When an O atom (bonded to 2 In, 1 Ga and 1 Zn; 3.98 Å from the defect) at interstitial H (charge +1; as a hydroxyl; nearest metals Ga at 2.3 Å, Ga at 2.6 Å, In at 2.8 Å, Zn at 2.9 Å and In at 3.0 Å) in amorphous InGaZnO₄ quenched at 3 K/ps is calculated with LAK on r2SCAN geometries (remark: such values missed their lab check; a learned potential made the glass; includes a lasting rearrangement of the glass), the quadrupole coupling C_Q of ¹⁷O is 3.29 MHz. We ran HSE06 on r2SCAN geometries on an O atom (neighbours Ga at 1.83 Å (which has 3 O), Ga at 1.85 Å (5 O), Ga at 1.89 Å (5 O); 2.56 Å from the defect) at an O vacancy holding two H (charge 0; as two H on metals; the missing O was bonded to 2 Ga and 1 Zn; nearest metals Zn at 1.7 Å, Ga at 1.9 Å, Ga at 2.1 Å, Ga at 3.1 Å and Zn at 3.3 Å) in amorphous multicomponent oxide with In, Ga and Zn cations in a mole ratio of 1:2:1 (remark: such values missed their lab check; a learned potential made the glass) and found that its quadrupole coupling C_Q of ¹⁷O is 5.14 MHz and its field-gradient asymmetry η is 0.37. When an O atom (bonded to 4 In; 2.90 Å from the defect) at an O vacancy holding one H (charge +1; as H on metal; the missing O was bonded to 3 In and 1 Zn; nearest metals In at 1.9 Å, In at 2.3 Å, In at 2.3 Å, Zn at 2.7 Å and In at 3.3 Å) in amorphous In-Zn oxide (In:Zn = 2:1) is calculated with HSE06 on r2SCAN geometries (remark: such values missed their lab check; a learned potential made the glass), the quadrupole coupling C_Q of ¹⁷O is 3.60 MHz. When an O atom (bonded to 3 In and 1 Zn; 3.14 Å from the defect) at an O vacancy (charge +2; the missing O was bonded to 2 In and 2 Ga; nearest metals Ga at 2.4 Å, In at 2.5 Å, Ga at 2.6 Å, In at 2.9 Å and In at 3.6 Å) in amorphous multicomponent oxide with In, Ga and Zn cations in a mole ratio of 2:3:1 is calculated with r2SCAN meta-GGA (remark: such values missed their lab check; a learned potential made the glass), the quadrupole coupling C_Q of ¹⁷O is -2.80 MHz and the field-gradient asymmetry η is 0.33. When an O atom (bonded to 2 Ga and 1 Zn; 3.36 Å from the defect) at interstitial H (charge +1; as a hydroxyl; nearest metals Ga at 2.3 Å, Zn at 2.3 Å, Ga at 2.7 Å, Ga at 3.0 Å and Ga at 3.6 Å) in amorphous GaZnO_x (Ga/Zn = 5/1) is calculated with HSE06 on r2SCAN geometries (remark: such values missed their lab check; a learned potential made the glass), the quadrupole coupling C_Q of ¹⁷O is 6.33 MHz. When an O atom (bonded to 3 In and 1 Ga; 2.56 Å from the defect) at an O vacancy (charge 0; the missing O was bonded to 2 In and 1 Ga; nearest metals Ga at 1.7 Å, In at 1.9 Å, In at 2.4 Å, In at 3.0 Å and Ga at 3.1 Å) in amorphous InGaO_x (In/Ga = 2/1) is calculated with r2SCAN meta-GGA (remark: such values missed their lab check; a learned potential made the glass), the quadrupole coupling C_Q of ¹⁷O is 1.72 MHz and the field-gradient asymmetry η is 0.21. When an O atom (bonded to 4 In at 2.12 to 2.36 Å) in amorphous multicomponent oxide with In, Ga and Zn cations in a mole ratio of 3:1:1 (undefected host, quenched structure no. 5) is calculated with r2SCAN meta-GGA (remark: such values missed their lab check; a learned potential made the glass), the quadrupole coupling C_Q of ¹⁷O is 3.30 MHz and the field-gradient asymmetry η is 0.58. We ran r2SCAN meta-GGA on an O atom (bonded to 3 In and 1 Ga; 2.46 Å from the defect) at an O vacancy (charge 0; the missing O was bonded to 3 In and 1 Ga; nearest metals Ga at 1.6 Å, In at 2.1 Å, In at 2.3 Å, In at 2.6 Å and In at 3.2 Å) in amorphous InGaO_x (In/Ga = 1/1) (remark: such values missed their lab check; a learned potential made the glass) and found that its quadrupole coupling C_Q of ¹⁷O is 3.99 MHz and its field-gradient asymmetry η is 0.32. When an O atom (neighbours Ga at 1.86 Å (which has 5 O), Zn at 2.05 Å (4 O), In at 2.14 Å (5 O), In at 2.30 Å (6 O); 2.92 Å from the defect) at an O vacancy holding two H (charge 0; as two H on metals; the missing O was bonded to 2 In and 2 Ga; nearest metals Ga at 1.6 Å, Ga at 1.9 Å, In at 2.9 Å, In at 3.4 Å and In at 3.5 Å) in amorphous multicomponent oxide with In, Ga and Zn cations in a mole ratio of 3:2:1 is calculated with HSE06 on r2SCAN geometries (remark: such values missed their lab check; a learned potential made the glass; includes a lasting rearrangement of the glass; the sign means little, as η is near 1), the quadrupole coupling C_Q of ¹⁷O is 1.81 MHz and the field-gradient asymmetry η is 0.98. When an O atom (bonded to 1 In and 2 Zn; 3.31 Å from the defect) at interstitial H (charge +1; as a hydroxyl; nearest metals Zn at 2.5 Å, Zn at 2.5 Å, Zn at 2.6 Å, Ga at 3.1 Å and In at 3.6 Å) in amorphous multicomponent oxide with In, Ga and Zn cations in a mole ratio of 1:3:6 is calculated with HSE06 on r2SCAN geometries (remark: such values missed their lab check; a learned potential made the glass; includes a lasting rearrangement of the glass), the quadrupole coupling C_Q of ¹⁷O is 4.99 MHz. We ran HSE06 on r2SCAN geometries on an O atom (bonded to 1 In and 2 Ga at 1.84 to 2.17 Å) in amorphous In-Ga-Zn oxide (In:Ga:Zn = 1:4:1) (defect-free, quenched sample 8) (remark: such values missed their lab check; a learned potential made the glass) and found that its quadrupole coupling C_Q of ¹⁷O is 3.99 MHz. When an O atom (bonded to 4 Zn; 3.19 Å from the defect) at an O vacancy holding one H (charge -1; as H on metal; the missing O was bonded to 1 In and 3 Zn; nearest metals Zn at 2.0 Å, Zn at 2.2 Å, In at 2.2 Å, Zn at 2.4 Å and Zn at 3.2 Å) in amorphous multicomponent oxide with In, Ga and Zn cations in a mole ratio of 2:1:3 is calculated with HSE06 on r2SCAN geometries (remark: such values missed their lab check; a learned potential made the glass; it may ionize in a larger cell; metals trap two of the electrons, and in HSE06 such forms are almost never as stable as charge +1), the quadrupole coupling C_Q of ¹⁷O is -1.82 MHz. When an O atom (bonded to 1 In and 2 Ga; 2.61 Å from the defect) at interstitial H (charge +1; as a hydroxyl; nearest metals Ga at 2.3 Å, In at 2.6 Å, In at 2.6 Å, Ga at 2.7 Å and Ga at 2.7 Å) in amorphous InGaO_x (In/Ga = 1/2) is calculated with HSE06 on r2SCAN geometries (remark: such values missed their lab check; a learned potential made the glass; the sign means little, as η is near 1), the quadrupole coupling C_Q of ¹⁷O is -5.18 MHz. We ran HSE06 on r2SCAN geometries on an O atom (bonded to 2 Ga and 1 Zn at 1.84 to 1.96 Å) in amorphous GaZnO_x (Ga/Zn = 2/1) (undefected host, quenched structure no. 4) (remark: such values missed their lab check; a learned potential made the glass) and found that its quadrupole coupling C_Q of ¹⁷O is 6.42 MHz. We ran r2SCAN meta-GGA on an O atom (bonded to 1 Ga and 3 Zn; 2.95 Å from the defect) at an O vacancy holding one H (charge +1; as H on metal; the missing O was bonded to 1 Ga and 3 Zn; nearest metals Zn at 1.7 Å, Zn at 2.1 Å, Zn at 2.2 Å, Ga at 3.0 Å and Zn at 3.4 Å) in amorphous Ga-Zn oxide (Ga:Zn = 1:5) (remark: such values missed their lab check; a learned potential made the glass) and found that its quadrupole coupling C_Q of ¹⁷O is -3.97 MHz and its field-gradient asymmetry η is 0.74. We ran LAK on r2SCAN geometries on an O atom (bonded to 3 In; to 4 In without the defect; 3.24 Å from the defect) at an O vacancy with one H 3.6 Å away (charge -1; as H on metal; the missing O was bonded to 3 In and 1 Ga; the metals nearest to the vacant site are Ga at 1.3 Å, In at 1.7 Å, In at 2.6 Å, In at 2.6 Å and In at 3.7 Å) in amorphous InGaO_x (In/Ga = 3/1) (remark: such values missed their lab check; a learned potential made the glass; metals trap two of the electrons, and in HSE06 such forms are almost never as stable as charge +1) and found that its quadrupole coupling C_Q of ¹⁷O is 5.03 MHz.